{"compound": "Al3IrNi2Zr3", "space_group": "P-62m", "system": "193Ir Mössbauer spectrum", "method": "r²SCAN", "nuclear quadrupole splitting of Ir [mm/s]": 2.35, "Ir-site Vzz [×10²¹ V/m²]": 15.2, "asymmetry parameter η of the Ir EFG tensor": 0.00}
{"compound": "C8H16HgMnN12S8", "space_group": "I-4", "method": "r2SCAN+rVV10", "Hg-site Vzz [×10²¹ V/m²]": 12.1, "asymmetry parameter η of the Hg EFG tensor": 0.00, "Hg NQCC (absolute value) [MHz]": 113, "highest zero-field quadrupole resonance frequency of the Hg nuclei [MHz]": 56.7}
{"compound": "Rh3IrAl4", "space_group": "Pmmm", "method": "r²SCAN", "Ir-site Vzz [×10²¹ V/m²]": 3.14, "asymmetry parameter η of the Ir EFG tensor": 0.47, "Ir NQCC (absolute value) [MHz]": 62.0, "highest zero-field quadrupole resonance frequency of the Ir nuclei [MHz]": 32.1}
{"compound": "CrNaFr2H6", "space_group": "P-3m1", "method": "r2SCAN with spin–orbit coupling", "magnetocrystalline anisotropy constant [MJ/m³]": 0.046, "MCA energy [meV per magnetic atom]": 0.058}
{"compound": "In2ZrSc", "space_group": "Pmmm", "method": "r²SCAN", "TN [K]": 107, "mean-field ordering temperature [K]": 233, "Weiss temperature θW [K]": 208, "total magnon bandwidth W_mag [meV]": 343, "maximum magnon velocity v_max [km s⁻¹]": 14}
{"compound": "InAlP (43.75% In)/AlAsP (31.25% P) grown on GaAs(001)", "method": "HSE06 with spin–orbit coupling", "CBM of AlAs0.6875P0.3125 relative to In0.4375Al0.5625P [eV]": -0.159}
{"compound": "Eu2GeS4", "space_group": "P21", "method": "r2SCAN+U", "Weiss temperature θW [K]": 2.2}
{"compound": "Sr3GeO", "space_group": "Pnma", "method": "r2SCAN with spin–orbit coupling", "remark": "The undoped crystal's own electrons and holes change the coefficient by 10 μV/K or more up to 10¹⁸ per cm³ at 600 K and up to 10¹⁹ at 900 K, and the second set's often at heavier doping and lower temperature too. Those values hang on the gap, and on giving electrons and holes the same relaxation time. r2SCAN usually makes a gap too narrow. HSE06 gives these bands a gap of 0.70 eV", "undoped a-axis Seebeck coefficient at 900 K [μV K⁻¹]": -2, "undoped c-axis Seebeck coefficient at 900 K [μV K⁻¹]": 33}
{"compound": "SrPt2Zn2", "space_group": "I4/mmm", "method": "r²SCAN", "Pt-site Vzz [×10²¹ V/m²]": -17.2, "asymmetry parameter η of the Pt EFG tensor": 0.00}
{"compound": "Th3AuC", "space_group": "Cmcm", "method": "r²SCAN", "Au-site Vzz [×10²¹ V/m²]": 24.1, "asymmetry parameter η of the Au EFG tensor": 0.21, "Au NQCC (absolute value) [MHz]": 318, "highest zero-field quadrupole resonance frequency of the Au nuclei [MHz]": 160}
{"compound": "P-62m TaN(11-20) on P63/mmc C(0001)", "method": "r2SCAN+rVV10", "work function difference (TaN minus C) [eV]": 0.88}
{"compound": "Bi3Mn2", "space_group": "R-3c", "method": "r²SCAN", "elastic tensor component C14 [GPa]": 0.3}
{"compound": "IrLa4PTe2", "space_group": "P2/m", "method": "r2SCAN+rVV10", "Ir-site Vzz [×10²¹ V/m²]": 36.9, "asymmetry parameter η of the Ir EFG tensor": 0.15, "Ir NQCC (absolute value) [MHz]": 728, "highest zero-field quadrupole resonance frequency of the Ir nuclei [MHz]": 365}
{"compound": "ZnNa2Si2O6", "space_group": "Fdd2", "method": "r²SCAN", "root-mean-square displacement of Na along one axis at 298 K [Å]": 0.122, "root-mean-square displacement of Zn along one axis at 298 K [Å]": 0.090, "root-mean-square displacement of Si along one axis at 298 K [Å]": 0.076, "root-mean-square displacement of O along one axis at 298 K [Å]": 0.101}
{"compound": "PuCuBa2O6", "space_group": "I4/m", "method": "r2SCAN+U", "abs(m_spin) on Cu (SOC) [μ_B]": 0.60, "abs(m_spin) on Pu (SOC) [μ_B]": 0.25}
{"compound": "CuPd9Fe2", "space_group": "P4/mmm", "method": "r2SCAN with spin–orbit coupling", "magnetocrystalline anisotropy constant [MJ/m³]": -0.28, "MCA energy [meV per magnetic atom]": -0.15}
{"compound": "PtNi4La", "space_group": "Cmmm", "method": "r2SCAN with spin–orbit coupling", "orbital contribution to the La magnetic moment with spins oriented along the a axis [μ_B]": -0.008, "La orbital magnetic moment (spin quantization axis along c) [μ_B]": -0.008}
{"compound": "Ti(SeO3)2", "space_group": "P21/c", "system": "Nb on Ti's site, in the growth that favours it most", "method": "r2SCAN with HSE06 band edges", "remark": "further charges may be stable", "ΔHf (EF = E_VBM + Eg/2) [eV]": -0.41}
{"compound": "PdFe2Hf3", "space_group": "P4/mmm", "method": "r²SCAN", "mean combined spin moment of each Fe atom and the polarization it induces [μ_B]": 0.79}
{"compound": "Ba4PS2", "space_group": "Cmcm", "method": "r2SCAN+rVV10", "centre of gravity of the occupied Ba 5p states with respect to the top of the valence band [eV]": -14.18, "centre of gravity of the occupied P 3p states with respect to the top of the valence band [eV]": -1.81, "centre of gravity of the occupied S 3p states with respect to the top of the valence band [eV]": -3.57}
{"compound": "GaPtPd", "space_group": "Pnma", "method": "r²SCAN", "Pt-site Vzz [×10²¹ V/m²]": 6.86, "asymmetry parameter η of the Pt EFG tensor": 0.11}
{"compound": "IrNi2Ti", "space_group": "P4/mmm", "system": "193Ir Mössbauer spectrum", "method": "r²SCAN", "nuclear quadrupole splitting of Ir [mm/s]": -2.33, "Ir-site Vzz [×10²¹ V/m²]": -15.1, "asymmetry parameter η of the Ir EFG tensor": 0.00}
{"compound": "LaTi0.375Sc0.625O3", "space_group": "Pnma", "system": "randomly substituted solid solution", "method": "r2SCAN+U", "net spin magnetization [Bohr magnetons per atom]": 0.00}
{"compound": "1T-platinum disulfide", "space_group": "P-3m1", "system": "V_{S} center", "method": "DD-RSH-CAM", "(0/-1) CTL above the VBM [eV]": 0.59, "(0/-1) CTL below the CBM [eV]": 0.48}
{"compound": "BiSb3Te6", "space_group": "Cm", "method": "r2SCAN+rVV10", "root mean square displacement (RMSD) of Bi along the crystallographic a axis at 298 K [Å]": 0.135, "r.m.s. amplitude of vibration of bismuth parallel to the b axis at 298 K [Å]": 0.107, "root-mean-square displacement of bismuth along the c axis at 298 K [Å]": 0.120, "root mean square displacement (RMSD) of Sb along the crystallographic a axis at 298 K [Å]": 0.144, "r.m.s. amplitude of vibration of antimony parallel to the b axis at 298 K [Å]": 0.113, "root-mean-square displacement of antimony along the c axis at 298 K [Å]": 0.121}
{"compound": "IrRh2Ni", "space_group": "I4/mmm", "method": "r²SCAN", "Ir-site Vzz [×10²¹ V/m²]": -3.61, "asymmetry parameter η of the Ir EFG tensor": 0.03, "Ir NQCC (absolute value) [MHz]": 71.1, "highest zero-field quadrupole resonance frequency of the Ir nuclei [MHz]": 35.6}
{"compound": "FeNi2Si", "space_group": "P4/mmm", "method": "r2SCAN with spin–orbit coupling", "Fe orbital magnetic moment (spin quantization axis along c) [μ_B]": 0.046, "orbital contribution to the Fe magnetic moment with spins oriented along the a axis [μ_B]": 0.029}
{"compound": "GdLaRb2O4", "space_group": "P-3m1", "method": "r2SCAN with spin–orbit coupling", "orbital contribution to the Gd magnetic moment with spins oriented along the a axis [μ_B]": 0.016, "orbital moment μL of Gd for spins parallel to [−0.09 −0.17 1] [μ_B]": 0.019}
{"compound": "PdS2O8", "space_group": "C2/m", "system": "at 300 kelvin", "method": "r2SCAN+rVV10", "frequency at which the normalised accumulated lattice thermal conductivity reaches 50% [cm⁻¹]": 80, "frequency at which the normalised accumulated lattice thermal conductivity reaches 90% [cm⁻¹]": 299}
{"compound": "FeCs3O3", "space_group": "P21/c", "method": "r²SCAN", "Weiss temperature θW [K]": -233}
{"compound": "PbGeO3/LaAl0.75Lu0.25O3 grown on PbGeO3(001)", "method": "a dielectric-dependent hybrid with spin–orbit coupling", "remark": "the hole barrier from the first layer into the second missed its lab check", "VBM of PbGeO3 relative to LaAl0.75Lu0.25O3 [eV]": 0.643}
{"compound": "Li2B2Se5", "space_group": "C2/c", "system": "free holes", "method": "HSE06 with spin–orbit coupling", "maximum PF/τ at 300 K [×10¹⁰ W/(m K² s)]": 9.4, "maximum PF/τ at 600 K [×10¹⁰ W/(m K² s)]": 18, "maximum PF/τ at 900 K [×10¹⁰ W/(m K² s)]": 25}